Computed values

the gas-phase dissociative electron attachment e⁻ + AuI2 → AuI⁻ + I
functional: PBE0-D3(BJ)//ωB97X-D3(BJ)
remark: not checked against measurements
minimum energy thermochemically required for the reaction at 0 K: -0.01 eV

O + Pt system (two neutral atoms in free space), lowest-lying state found, measured from the free-atom dissociation limit
functional: scalar-relativistic ωB97M-V
remark: not checked against measurements
potential energy of interaction with the atoms 0.5 Å apart: 937.8 eV
potential energy of interaction with the atoms 0.6 Å apart: 507.7 eV
potential energy of interaction with the atoms 0.7 Å apart: 280.5 eV

freestanding HfO₂ membrane with (111) faces and 5 cation layers, derived from the monoclinic P21/c polymorph, O → NH substitution, 4 per 49 Å² on each side
functional: r2SCAN+rVV10
remark: not checked against measurements
average bond length of 4-fold coordinated surface N: 2.13 angstrom
average Bader charge of surface N_4c: -1.70 e
mean metal–ligand bond length of surface NH species attached to 3 metal centres: 2.26 angstrom
average Bader charge of surface NH bonded to 3 cations: -1.26 e
mean metal–ligand bond length of surface NH₂ species attached to 2 metal centres: 2.31 angstrom
average Bader charge of surface NH₂ bonded to 2 cations: -0.66 e

gas-phase reaction e + Si₂H₃ → SiH₂Si + H⁺ + 2e, parent molecule: disilenyl radical
functional: PBE0-D3(BJ)//ωB97X-D3(BJ)
remark: not checked against measurements
minimum energy thermochemically required for the reaction at 0 K: 16.47 eV

Si(100)-(2×1):Cl with one Cl per dimer atom versus amorphous SiO₂ with 4.1 OH nm⁻², initial uptake of Ge2H6 with no inhibitor, precursor partial pressure 10 Pa
functional: transition-state theory on rev-vdW-DF2//r2SCAN+rVV10 (no better than guessing on published processes)
remark: this method missed its lab check on sticking probabilities; first steps on ideal surfaces, not a film's selectivity; one patch of a glass that a learned potential made; the limits are for a further step that takes 1 s or no time; the slab has a lower form; this approach missed its lab check on selectivity; uptake on Cl-terminated Si may be too low
lower bound of the common logarithm of the Cl-terminated Si to SiO₂ uptake-rate ratio at T = 400 °C: -8.7
lower bound of the common logarithm of the Cl-terminated Si to SiO₂ uptake-rate ratio at T = 500 °C: -9.3
lower bound of the common logarithm of the Cl-terminated Si to SiO₂ uptake-rate ratio at T = 600 °C: -9.8
log10 uptake rate ratio (Cl-terminated Si/SiO₂, 400 °C, upper bound): -0.7
log10 uptake rate ratio (Cl-terminated Si/SiO₂, 500 °C, upper bound): -0.6
log10 uptake rate ratio (Cl-terminated Si/SiO₂, 600 °C, upper bound): -0.5

zinc-blende InP (F-43m), Si on P's site
functional: DFT-HSE06
remark: not checked against measurements
(-1/0) acceptor level above the valence band: 0.30 eV
(-1/0) acceptor level below the conduction band: 1.11 eV
expt.: InP (F-43m): defect level above the valence band = 31 meV (for Si, acceptor, approximate, deduced from luminescence), defect level above the valence band = 0.03 eV (for Si, acceptor)

GaAs, Wᵢ, neutral point defects, number density 1·10²⁰ cm⁻³
functional: r2SCAN + T-matrix and Boltzmann transport
remark: this method missed its lab check
mean defect scattering rate of 0.5 THz phonons: 0.14 ns⁻¹
mean defect scattering rate of 1 THz phonons: 3.5 ns⁻¹
mean defect scattering rate of 1.5 THz phonons: 52 ns⁻¹
mean defect scattering rate of 2 THz phonons: 160 ns⁻¹
mean defect scattering rate of 3 THz phonons: 120 ns⁻¹
mean defect scattering rate of 4 THz phonons: 39 ns⁻¹

amorphous In-Zn-O with In:Zn = 2:1, In atom (bonded to 4 O; 2.19 Å from the defect) at an O vacancy (charge +2; the missing O was bonded to 3 In; nearest metals In at 2.2 Å, In at 2.2 Å, In at 2.8 Å, In at 3.3 Å and In at 3.6 Å)
functional: LAK on r2SCAN geometries
remark: such values missed their lab check, which had only other elements; a learned potential made the glass; includes a lasting rearrangement of the glass
C_Q (e²qQ/h) of ¹¹⁵In: 356 MHz

bare (110) face of Cu, recoil ejection of Cu from the surface, kick 25° from the outward normal at a random open azimuth to the Cu atom, which has 7 Cu-Cu bonds to the surface and is outermost, 0.72 nm² cell at 0 K
functional: r2SCAN molecular dynamics
remark: this method missed its lab check on differences between elements' cohesive energies; from the kinematics of one elastic head-on hit from behind, so not a sputtering threshold
kinematic minimum of the He ion energy for producing the threshold recoil: 28.8 eV
kinematic minimum of the Ne ion energy for producing the threshold recoil: 8.79 eV
kinematic minimum of the Ar ion energy for producing the threshold recoil: 6.78 eV
kinematic minimum of the Kr ion energy for producing the threshold recoil: 6.55 eV
kinematic minimum of the Xe ion energy for producing the threshold recoil: 7.31 eV
electron energy at which the maximum energy transfer T_max equals the threshold recoil energy: 161 keV

4H-SiC (P63mc), interstitial C next to interstitial O, 4H polytype, charge -1, spin 1/2, about Cs symmetry, nucleus: C with 1 C at 1.41 Å and 2 Si at 1.76 to 1.82 Å, part of the defect and with the most spin
functional: DFT-HSE06
isotropic HFCC for ¹³C: 42.5 MHz
dipolar part of the ¹³C hyperfine interaction, (A∥ − A_iso)/2: 53.9 MHz
spin density integrated over the atom's Voronoi cell: 0.577 electrons
l = 0 projected spin population in the atom's PAW sphere: 0.016 electrons
local p-channel spin population (PAW-sphere projection): 0.294 electrons

cyclo[CH2CH2CH2CH2CHCH] adsorbed on Si/Ti-terminated C54-TiSi2(131) (axes a < b < c)
functional: detailed balance with unit sticking on r2SCAN+rVV10//rev-vdW-DF2
remark: the same calculation in rev-vdW-DF2 missed its lab check on binding energies
desorption rate constant at 200 °C, log10(k/s⁻¹): 4.9
desorption rate constant at 300 °C, log10(k/s⁻¹): 7.1
desorption rate constant at 400 °C, log10(k/s⁻¹): 8.7

C₂H₂(ads) → 2 CH(ads) on Ni(111)
functional: harmonic transition-state theory on RPBE//rev-vdW-DF2
log10 of the forward rate constant in s⁻¹ at 200 °C: 1.8
log10 of the forward rate constant in s⁻¹ at 300 °C: 3.8
log10 of the forward rate constant in s⁻¹ at 400 °C: 5.2
log10 of the reverse rate coefficient in s⁻¹ per surface site at 300 °C, for unit coverages of the reacting species: 6.2
log10 of the reaction probability per gas-surface collision at 300 °C: 0.0